Calculated properties

Al3 Cd3 O2 S1 Sb3 (space group Cm) / HSEsol / mean density of states in a window of roughly ±0.4 eV centred on EF: 0.090 states/eV per atom
rock-salt TaC (space group Fm3̄m) / DFT (LDA) / mean density of states in a window of roughly ±0.4 eV centred on EF: 0.319 states/eV per atom
Ge2 Nb1 O8 Zr1 (space group Immm), at p = 5 GPa / DFT-PBEsol / mean density of states in a window of roughly ±0.4 eV centred on EF: 0.143 states/eV per atom
Au2 Bi1 Ca2 Sb1 (space group P4̄m2) / r2SCAN+D3(BJ)-ATM / mean density of states in a window of roughly ±0.4 eV centred on EF: 0.084 states/eV per atom / formation energy referenced to the F4̄3m phases of AuCaBi and AuCaSb: 2.073 meV/atom
Co3 Fe3 Si3 Ta2 Ti1 (space group Imm2) / TM / mean density of states in a window of roughly ±0.4 eV centred on EF: 0.366 states/eV per atom / spin polarisation of the electronic states near the Fermi level: 93.25 % / largest local spin magnetic moment μ_spin: 0.969 μB
Mo1 Ta5 (space group P1̄) / r2SCAN-L / mean density of states in a window of roughly ±0.4 eV centred on EF: 1.109 states/eV per atom
FeBe3 (space group P4/mmm) / WC (remark: not the ground state) / mean density of states in a window of roughly ±0.4 eV centred on EF: 0.520 states/eV per atom / largest local spin magnetic moment μ_spin: 1.007 μB
Rh2 Ta1 (space group P2₁/m) / r2SCAN-L / mean density of states in a window of roughly ±0.4 eV centred on EF: 0.685 states/eV per atom
Cd2 Ge1 Se6 Sn3 (space group C2/m) / HISS / mean density of states in a window of roughly ±0.4 eV centred on EF: 0.089 states/eV per atom
ScNi2Si2 (space group I4/mmm), on the lattice of EuNi2Si2 / DFT-PBEsol / mean density of states in a window of roughly ±0.4 eV centred on EF: 0.694 states/eV per atom / maximum zone-centre vibrational frequency of the computational cell: 389.3 cm-1
In7 Pb1 Sn1 (space group P312) / DFT (LDA) / mean density of states in a window of roughly ±0.4 eV centred on EF: 0.433 states/eV per atom / maximum zone-centre vibrational frequency of the computational cell: 106.8 cm-1 / formation energy referenced to the P3̄1m phases of In₇Sn₂ and In₇Pb₂: 0.804 meV/atom
C1 Si3 (space group P2/m) / GFN1-xTB (tight binding) / mean density of states in a window of roughly ±0.4 eV centred on EF: 0.140 states/eV per atom / maximum zone-centre vibrational frequency of the computational cell: 694.4 cm-1
Nb1 Ta1 V1 (space group Imma) / DFT-PBEsol / mean density of states in a window of roughly ±0.4 eV centred on EF: 1.070 states/eV per atom / G_VRH: 59.76 GPa / aggregate Young's modulus Y (VRH): 163.1 GPa / maximum zone-centre vibrational frequency of the computational cell: 377.3 cm-1 / formation energy referenced to the Fd3̄m phases of TaV₂ and TaNb₂: 26.32 meV/atom / Hill-averaged Poisson ratio: 0.364
LaCuSi3 (space group Fmm2) / DFT-PBEsol / mean density of states in a window of roughly ±0.4 eV centred on EF: 0.397 states/eV per atom
Mo3 Nb1 Ta2 (space group P4/mmm) / DFT-PBEsol / mean density of states in a window of roughly ±0.4 eV centred on EF: 0.704 states/eV per atom
ScTiFe3Re (space group R3m) / DFT-PBEsol (remark: not the ground state) / mean density of states in a window of roughly ±0.4 eV centred on EF: 1.076 states/eV per atom / spin polarisation of the electronic states near the Fermi level: -17.31 % / maximum zone-centre vibrational frequency of the computational cell: 354.2 cm-1 / largest local spin magnetic moment μ_spin: 0.868 μB / formation energy referenced to the F4̄3m phases of ScTiFe₄ and ScTiRe₄: 18.68 meV/atom
Al4 Bi3 In2 P3 (space group P3m1) / DFT-PBEsol / mean density of states in a window of roughly ±0.4 eV centred on EF: 0.173 states/eV per atom
Ge6 Pb1 Si1 (space group I4̄) / SCAN / mean density of states in a window of roughly ±0.4 eV centred on EF: 0.045 states/eV per atom
Cl6 Cs1 Cu1 Pd1 Rb1 (space group I4̄m2) / DFT (LDA) / mean density of states in a window of roughly ±0.4 eV centred on EF: 0.249 states/eV per atom
Ba1 Ca3 Pb8 (space group R32) / DFT-r2SCAN / mean density of states in a window of roughly ±0.4 eV centred on EF: 0.417 states/eV per atom
Fe1 Mn2 Rh3 Zr6 (space group Cmmm) / OFR2 / mean density of states in a window of roughly ±0.4 eV centred on EF: 0.603 states/eV per atom
Al1 Hf1 Ti6 (space group P6̄m2) / optB88-vdW / mean density of states in a window of roughly ±0.4 eV centred on EF: 1.174 states/eV per atom / formation energy referenced to the P63/mmc phases of Ti₃Al and Ti₃Hf: 63.07 meV/atom
Au9 Li1 Pt2 (space group P3̄m1) / HISS / mean density of states in a window of roughly ±0.4 eV centred on EF: 0.240 states/eV per atom
Mn3 O4 Zn1 (space group P4̄3m) / PBEsol+SOC (remark: not the ground state) / mean density of states in a window of roughly ±0.4 eV centred on EF: 0.206 states/eV per atom / largest local spin magnetic moment μ_spin: 4.370 μB / maximum absolute local orbital moment: 0.002 μB
Nb1 S8 Sn3 (space group P3̄m1) / r2SCAN+SOC / mean density of states in a window of roughly ±0.4 eV centred on EF: 0.288 states/eV per atom
C3 Sc2 Zr4 (space group C2/m) / DFT-PBEsol / mean density of states in a window of roughly ±0.4 eV centred on EF: 0.692 states/eV per atom / G_VRH: 62.40 GPa / aggregate Young's modulus Y (VRH): 158.1 GPa / maximum zone-centre vibrational frequency of the computational cell: 579.6 cm-1 / formation energy referenced to the R3̄m phases of Sc₂C and Zr₂C: 0.080 meV/atom / Hill-averaged Poisson ratio: 0.267
SrAuSb (space group Amm2) / r2SCAN+SOC / mean density of states in a window of roughly ±0.4 eV centred on EF: 0.217 states/eV per atom
Ag5 Si1 (space group Amm2) / MS-B86bl / mean density of states in a window of roughly ±0.4 eV centred on EF: 0.322 states/eV per atom
Ca3 Fe2 O9 Pb1 (space group P3̄m1), keeping the Ba₃Fe₂PbO₉ lattice / vdW-DF2 / mean density of states in a window of roughly ±0.4 eV centred on EF: 0.246 states/eV per atom / spin polarisation of the electronic states near the Fermi level: -9.57 % / largest local spin magnetic moment μ_spin: 3.043 μB
Cs2ZnCl5 (space group P4/mmm) / DFT-HSE06 / mean density of states in a window of roughly ±0.4 eV centred on EF: 1.003 states/eV per atom / stiffness matrix element C11: -18.83 GPa / stiffness matrix element C12: 40.69 GPa / stiffness matrix element C13: 8.70 GPa / stiffness matrix element C33: 29.00 GPa / stiffness matrix element C44: 7.87 GPa
Ge1 P1 Ru2 Y1 (space group I4mm) / WC / mean density of states in a window of roughly ±0.4 eV centred on EF: 0.389 states/eV per atom
Mo2 Nb1 Ni3 Ti6 (space group Cmmm) / DFT-r2SCAN / mean density of states in a window of roughly ±0.4 eV centred on EF: 0.968 states/eV per atom / maximum zone-centre vibrational frequency of the computational cell: 289.9 cm-1 / formation energy referenced to the P4/mmm phases of Ti₂NbNi and Ti₂MoNi: 11.27 meV/atom